Simulation summary

At the DFT (r2SCAN) level, BaGaBO$_{3}$F$_{2}$ (space group P6$_{3}$/m, hexagonal) shows a calculated lowest direct band-gap energy E$_{dir}$ of 6.400 eV.